## bare rutile TiO2(110), ordered monolayer of the thiol C4H10S (R-SH → RS* + H*, R = butyl, H* on a surface anion), 3.49 molecules per nm², 2 per cell
BEEF-vdW on rev-vdW-DF2 geometries results
remark: this kind of calculation missed its lab check; sensitive to the slab's thickness; such changes were mostly too negative; protons moved, so the layer isn't quite the equation's product
coating-induced vacuum level shift without band bending: -1.21 eV

## bare Cu(100), ordered monolayer of the alkyne C20H38 (R-C≡CH → RCC* + ½ H2, R = octadecyl), 5.26 molecules per nm², 2 per cell
rev-vdW-DF2 results
remark: this kind of calculation missed its lab check; such changes were mostly too negative
overlayer-induced change in work function ΔW: -2.03 eV

## OH-covered (0001) face of α-Al2O3 bearing 15.3 bridging OH groups per square nanometre, ordered monolayer of the silanetriol C6H8O3Si (O-H* + R-Si(OH)3 → O-Si(OH)2R* + H2O, R = phenyl), 5.11 molecules per nm², 2 per cell
BEEF-vdW on rev-vdW-DF2 geometries results
remark: this kind of calculation missed its lab check; such changes were mostly too negative; the silanes aren't cross-linked
coating-induced vacuum level shift without band bending: 1.17 eV

## bare m-HfO2(-111) surface, ordered monolayer of the alcohol C8H18O (R-OH → RO* + H*, R = octyl, H* on a surface anion), 4.58 molecules per nm², 2 per cell
rev-vdW-DF2 results
remark: this kind of calculation missed its lab check; such changes were mostly too negative; protons moved, so the layer isn't quite the equation's product
coating-induced vacuum level shift without band bending: -1.50 eV

## unmodified molybdenum (110), ordered monolayer of the amine C10H6F17N (R-NH2 → RNH2*, R = 1H,1H,2H,2H-perfluorodecyl), 2.86 molecules per nm², 1 per cell
BEEF-vdW on rev-vdW-DF2 geometries results
remark: this kind of calculation missed its lab check; such changes were mostly too negative
overlayer-induced change in work function ΔW: -1.09 eV

## bare m-ZrO2(-111) surface, ordered monolayer of the carboxylic acid C9H18O2 (R-COOH → RCOO* + H*, R = octyl, H* on a surface anion), 2.25 molecules per nm², 1 per cell
optB88-vdW on rev-vdW-DF2 geometries results
remark: this kind of calculation missed its lab check; such changes were mostly too negative
coating-induced vacuum level shift without band bending: -1.14 eV

## unmodified cobalt (0001), ordered monolayer of the carboxylic acid C5H10O2 (R-COOH → RCOO* + ½ H2, R = butyl), 3.81 molecules per nm², 1 per cell
r2SCAN+rVV10 on rev-vdW-DF2 geometries results
remark: this kind of calculation missed its lab check; such changes were mostly too negative
overlayer-induced change in work function ΔW: -1.48 eV

## α-cristobalite SiO2(101) with 4.9 single silanols per nm², ordered monolayer of the silanetriol C12H12O3Si (O-H* + R-Si(OH)3 → O-Si(OH)2R* + H2O, R = biphenyl-4-yl), 2.45 molecules per nm², 1 per cell
rev-vdW-DF2 results
remark: this kind of calculation missed its lab check; such changes were mostly too negative; the silanes aren't cross-linked
coating-induced vacuum level shift without band bending: -1.84 eV

## unmodified tungsten (110), ordered monolayer of the carboxylic acid C13H10O2 (R-COOH → RCOO* + ½ H2, R = biphenyl-4-yl), 4.04 molecules per nm², 2 per cell
rev-vdW-DF2 results
remark: this kind of calculation missed its lab check; such changes were mostly too negative
overlayer-induced change in work function ΔW: -1.89 eV

## unfunctionalized Cu2O(111), ordered monolayer of the thiol C4H10S (R-SH → RS* + H*, R = butyl, H* on a surface anion), 4.84 molecules per nm², 3 per cell
BEEF-vdW on rev-vdW-DF2 geometries results
remark: this kind of calculation missed its lab check; such changes were mostly too negative; a non-stoichiometric surface may be more stable; the molecules pull a cation off the surface, and may etch it
coating-induced vacuum level shift without band bending: -0.96 eV

## bare monoclinic WO3(001), ordered monolayer of the carboxylic acid C7H6O2 (R-COOH → RCOO* + H*, R = phenyl, H* on a surface anion), 3.69 molecules per nm², 2 per cell
optB88-vdW on rev-vdW-DF2 geometries results
remark: this kind of calculation missed its lab check; such changes were mostly too negative; protons moved, so the layer isn't quite the equation's product
coating-induced vacuum level shift without band bending: -2.37 eV

## unmodified silver (111), ordered monolayer of the thiol C10H5F17S (R-SH → RS* + ½ H2, R = 1H,1H,2H,2H-perfluorodecyl), 2.32 molecules per nm², 1 per cell
r2SCAN+rVV10 on rev-vdW-DF2 geometries results
remark: this kind of calculation missed its lab check; without the metal adatoms that real thiolates bind; such changes were mostly too negative
overlayer-induced change in work function ΔW: 0.33 eV

## unmodified nickel (111), ordered monolayer of the thiol C4H10S (R-SH → RS* + ½ H2, R = butyl), 3.85 molecules per nm², 1 per cell
r2SCAN+rVV10 on rev-vdW-DF2 geometries results
remark: this kind of calculation missed its lab check; such changes were mostly too negative
overlayer-induced change in work function ΔW: -1.86 eV